Simulation summary

formula & symmetry & system & functional & remark & result \\
\hline
cadmium zinc telluride Cd$_3$Zn$_5$Te$_8$ & R3m, no. 160 & - & r²SCAN & - & directionally averaged hole effective mass (harmonic mean) 0.313 m_e \\
BaNiTe$_2$O$_8$ & R$\bar{3}$, no. 148 & - & PBEsol & doubtful: the gap is so narrow that the bands may be inverted & directionally averaged hole effective mass (harmonic mean) 1.506 m_e \\
KVCl6 & F-43m & -1% uniaxial strain along [111] & HSE06 & doubtful & directionally averaged hole effective mass (harmonic mean) 1.847 m_e \\
monoclinic BeHgZn₈Se₆Te₄ & C2 & - & SOGGA & - & directionally averaged hole effective mass (harmonic mean) 0.201 m_e \\
C6H6S6 & P21/c & at 4.5 GPa & r²SCAN & doubtful & directionally averaged hole effective mass (harmonic mean) 3.339 m_e \\
cadmium zinc sulfide Cd$_4$ZnS$_5$ & R3m, no. 160 & +1.6% (0001) biaxial strain & PBEsol & - & directionally averaged hole effective mass (harmonic mean) 0.300 m_e; energy difference ΔE with respect to the unstrained lattice 3.381 meV/atom; ⟨σ$_∥$⟩ (tension positive) 1.602 GPa \\
magnesium beryllium zinc sulfide MgBeZn$_4$S$_6$ & Cm, no. 8 & - & r²SCAN & - & directionally averaged hole effective mass (harmonic mean) 0.593 m_e \\
hexagonal germanium dioxide & - & uniaxial strain ∥ [1$\bar{1}$00]: +1.5% & r²SCAN & doubtful: two programs disagree under PBEsol & directionally averaged hole effective mass (harmonic mean) 5.573 m_e \\
tin(IV) fluoride & C2/c, no. 15 & under an applied pressure of 4 GPa & vdW-DF & doubtful & directionally averaged hole effective mass (harmonic mean) 3.405 m_e \\
NaCaClBr2 & Cmcm & - & TASK & - & directionally averaged hole effective mass (harmonic mean) 1.645 m_e \\
copper silver niobium oxide Cu$_3$AgNb$_4$O$_{12}$ & P1, no. 1 & under an applied pressure of 2.5 GPa & PBEsol & doubtful & directionally averaged hole effective mass (harmonic mean) 3.037 m_e \\
Mg$_7$Se$_6$Te & R3m, no. 160 & - & WC & - & directionally averaged hole effective mass (harmonic mean) 0.504 m_e \\
Sc3Ga2Al2N7 & R3m & -1.2% uniaxial strain along [11-20] & r2SCAN+D3(BJ)-ATM & - & directionally averaged hole effective mass (harmonic mean) 0.627 m_e; energy difference ΔE with respect to the unstrained lattice 1.827 meV/atom; axial stress under uniaxial loading (tensile positive) -5.011 GPa \\
Sr$_4$SeTe$_3$ & Cmmm, no. 65 & uniaxial strain ∥ [100]: +1.2% & r²SCAN & - & directionally averaged hole effective mass (harmonic mean) 0.425 m_e; energy difference ΔE with respect to the unstrained lattice 0.770 meV/atom; axial stress under uniaxial loading (tensile positive) 0.615 GPa \\
sodium copper vanadium sulfide NaCu$_2$VS$_4$ & P$\bar{4}$2m, no. 111 & cell parameters taken from NaCu$_2$VSe$_4$ & SCAN & doubtful & directionally averaged hole effective mass (harmonic mean) 0.871 m_e \\
CdMg7S6Se2 & P3m1 & - & r²SCAN & - & directionally averaged hole effective mass (harmonic mean) 0.699 m_e; Voigt–Reuss–Hill shear modulus 19.81 GPa; modulus of elasticity (Hill average) 53.34 GPa; elastic stiffness constant C$_{11}$ 86.21 GPa; elastic stiffness constant C$_{12}$ 48.41 GPa \\
C$_2$H$_8$N$_2$ & P2$_1$/c, no. 14 & - & r2SCAN+D3(BJ) & doubtful & directionally averaged hole effective mass (harmonic mean) 1.496 m_e \\
CaAgTeCl & R$\bar{3}$m, no. 166 & - & r2SCAN+D3(BJ) & - & directionally averaged hole effective mass (harmonic mean) 0.567 m_e \\
Cs3KAg2As2 & Pm & on the lattice of Cs3KAg2P2 & LDA & - & directionally averaged hole effective mass (harmonic mean) 1.595 m_e \\
carbon disulfide & Pbcn, no. 60 & under an applied pressure of 0.5 GPa & r2SCAN+D3(BJ) & - & directionally averaged hole effective mass (harmonic mean) 1.079 m_e \\
rhombohedral perovskite BiAlO$_3$ & - & uniaxial strain ∥ [11$\bar{2}$0]: -2.4% & PBEsol & doubtful & directionally averaged hole effective mass (harmonic mean) 1.658 m_e \\
C$_4$H$_{10}$Te & P1, no. 1 & - & r2SCAN+D3(BJ) & - & directionally averaged hole effective mass (harmonic mean) 2.812 m_e \\
AgC4N3 & Ima2 & - & rev-vdW-DF2 & doubtful & directionally averaged hole effective mass (harmonic mean) 2.675 m_e \\
C$_{18}$H$_8$N$_4$O$_2$ & C2/m, no. 12 & - & r²SCAN & - & directionally averaged hole effective mass (harmonic mean) 1.925 m_e \\